When monoclinic GeSi3O8 (C2/m, no. 12) ((001)-plane biaxial strain: -1.6%) is calculated with DFT-PBEsol, the E_strained − E_unstrained is 6.996 meV/atom and the half-trace of the in-plane stress tensor (compression negative) is -8.421 GPa.
We ran MACE-MPA-0 (machine-learned potential) on MgIn2SiO6 (P-6m2) and found that its volume per atom is 11.8 Å³/atom.
We ran DFT-PBEsol on hexagonal InGaSe3 (P63/mmc, no. 194) and found that its volume per atom is 24.6 Å³/atom.
When ZrTiN2I2 (Pmm2) is calculated with PBE+D3(BJ), the direction-averaged hole mass m_h (harmonic mean) is 0.298 mₑ.
When rhombohedral BiCoO3 (R3c, no. 161) (under biaxial strain of +2% in the (0001) plane, other dimensions fixed) is calculated with DFT-PBEsol (remark: doubtful: the average over energy may be far from the value at the Fermi level itself, and can even change the other way), the density of electronic states g(E) within roughly 0.2 eV on either side of the Fermi level is 0.352 states/eV per atom.
When trigonal Al3P2As (P3m1, no. 156) (-1.5% uniaxial deformation along [1-100]) is calculated with GFN1-xTB (tight binding), the volume per atom is 21.3 Å³/atom.
When trigonal In2NP (P3m1, no. 156) is calculated with DFT-PBEsol, the ρ is 5.662 g/cm3, the mean nearest-neighbour distance is 2.266 angstrom, the a is 3.819 angstrom, the lattice parameter c is 6.375 angstrom and the average distance from the In site to the atoms in its nearest-neighbour shell is 2.251 angstrom.
We ran HSE06@PBE on monoclinic RbLiF2 (C2/c, no. 15) (+2.4% uniaxial deformation along [100], cell otherwise fixed) and found that its calculated direct gap E_g,dir is 8.514 eV.
When tetragonal TiSiN (I41md, no. 109) ((001)-plane biaxial strain: -0.8%) is calculated with DFT-r2SCAN, the density of electronic states g(E) within roughly 0.2 eV on either side of the Fermi level is 0.288 states/eV per atom, the spin polarisation near the Fermi level is 27.19 % and the largest atomic spin magnetic moment is 0.710 Bohr magnetons.
When cubic CeOS (F-43m, no. 216) is calculated with DFT-PBE (remark: doubtful: the cell is unstable against strain in DFT), the C11 is 171.7 GPa, the C12 is 62.99 GPa and the C44 is -236.6 GPa.
We ran DFT-r2SCAN on BaZn (Pm-3m) and found that its density of electronic states g(E) within roughly 0.2 eV on either side of the Fermi level is 0.743 states/eV per atom and its average band velocity magnitude at E_F is 6.326 10⁵ m/s.
We ran DFT-PBEsol on monoclinic Mg2GeSiN4 (Pc, no. 7) (sheared by +3% between the [100] and [010] axes) and found that its electron band mass is 0.30 mₑ.
We ran PET-OMAD-S (machine-learned potential) on trigonal Ba2ZrTiTe6 (P-3m1, no. 164) and found that its lowest zone-center optical phonon frequency (negative if imaginary) is -33.42 cm⁻¹.
We ran DFT-PBEsol on rhombohedral Al2NP (R3m, no. 160) and found that its ΔH_f is -0.70 eV atom⁻¹.
We ran PET-OMat-S (machine-learned potential) on tetragonal AsGa2AlN4 (P-4m2, no. 115) (external pressure of 3 GPa) and found that its volume per atom is 12.2 Å³/atom.
In experiments on GaAs (F-43m), the Young's modulus is 117 GPa, the Poisson's ratio is 0.23, the longitudinal speed of sound is 5.24 km/s and the transverse speed of sound is 3.35 km/s (300 K). In experiments on GaAs (phase not stated), the shear modulus is 46.6 GPa (isotropic average). We ran PET-OMAD-S (machine-learned potential) on GaAs (P63/mmc) and found that its VRH shear modulus G is 11.48 GPa, its VRH Young's modulus is 32.80 GPa, its relative energy vs. the sphalerite-type polymorph is 287.6 meV/atom, its polycrystalline Poisson's ratio ν (Hill average) is 0.428, its polycrystalline P-wave velocity is 3.797 km/s and its S-wave velocity of the polycrystalline material is 1.347 km/s.
When rh-In2O3 (under biaxial strain of +3% in the (0001) plane, other dimensions fixed) is calculated with CHGNet 0.3.0 (machine-learned potential), the E_strained − E_unstrained is 22.97 meV/atom and the half-trace of the in-plane stress tensor (compression negative) is 8.992 GPa.
When orthorhombic ScBa2Cu3O7 (Pmmm, no. 47) is calculated with rSCAN (remark: doubtful), the density of electronic states g(E) within roughly 0.4 eV on either side of the Fermi level is 0.236 states/eV per atom.
We ran rev-vdW-DF2 on trigonal Te (P3221, no. 154) and found that its lowest zone-center optical phonon frequency (negative if imaginary) is 80.93 cm⁻¹.
In experiments on unstrained Cu2MnSn (Fm-3m), the saturation moment per atom is 1.02 μB. When orthorhombic Cu2MnSn (Cmcm, no. 63) ((100)-plane biaxial strain: -0.75%) is calculated with WC, the magnetization M is 0.88 Bohr magnetons per atom.
When a freestanding sheet of TaWS4 (+3% equibiaxial in-plane strain) is calculated with DFT-PBEsol, the lowest zone-center optical phonon frequency (negative if imaginary) is 109.1 cm⁻¹.
We ran SevenNet-l3i5 (machine-learned potential) on Mg2SnPF3 (P4/mmm) and found that its VRH shear modulus G is 31.83 GPa, its VRH Young's modulus is 81.85 GPa, its C11 is 140.5 GPa, its C12 is 24.47 GPa, its C13 is 27.70 GPa and its C33 is 132.4 GPa.
When ZrMn2 (Fd-3m) is calculated with DFT-PBEsol, the magnetization M is 0.47 Bohr magnetons per atom.
When orthorhombic Sr2SI2 (Ibam, no. 72) is calculated with DFT-PBE, the a is 8.267 angstrom, the b lattice parameter is 12.62 angstrom, the lattice parameter c is 7.824 angstrom, the ρ is 3.751 g/cm3 and the mean nearest-neighbour distance is 3.043 angstrom.
When cubic Fe5Co3 (Im-3m, no. 229) is calculated with MACE-MPA-0 (machine-learned potential), the volume per atom is 11.7 Å³/atom.
When rhombohedral AgAlC2O6 (R-3, no. 148) is calculated with DFT (LDA) (remark: doubtful), the direction-averaged hole mass m_h (harmonic mean) is 3.008 mₑ.
When rhombohedral ScGaAl2S6 (R3, no. 146) is calculated with WC (remark: doubtful: it includes the strain energy of another functional's geometry), the ΔH_f is -1.16 eV atom⁻¹.
We ran DFT-PBEsol on monoclinic HfZrTi2Si4 (Pm, no. 6) ((010)-plane biaxial strain: +0.75%) and found that its density of electronic states g(E) within roughly 0.2 eV on either side of the Fermi level is 0.297 states/eV per atom, its E_strained − E_unstrained is 1.439 meV/atom and its half-trace of the in-plane stress tensor (compression negative) is 2.091 GPa.
We ran DFT-PBE on zinc-blende InP (F-43m) (+2.4% shear strain between [110] and [001]) and found that its mean nearest-neighbour distance is 2.570 angstrom, its shortest P–neighbor distance in the first coordination shell is 2.570 angstrom and its longest center-to-vertex distance in the P coordination polyhedron is 2.591 angstrom.
We ran GFN1-xTB (tight binding) on diamond (C) ((001)-plane biaxial strain: +1.5%) and found that its lowest zone-center optical phonon frequency (negative if imaginary) is 1288 cm⁻¹.
We ran DFT-r2SCAN on trigonal SnGeSi2O8 (P3, no. 143) (external pressure of 8 GPa) and found that its relative volume change is -13.88 %.
When trigonal Ru2NiGe2Si (P3m1, no. 156) is calculated with MACE-MPA-0 (machine-learned potential), the bulk elastic modulus is 201 GPa.